First-principles data

[SevenNet-0 (machine-learned potential)] LuTaO4 (Cmmm): bulk modulus = 177 GPa
[DFT (PBE)] SrGe6N8 (Imm2) (remark: doubtful): mean electron mass = 0.90 electron masses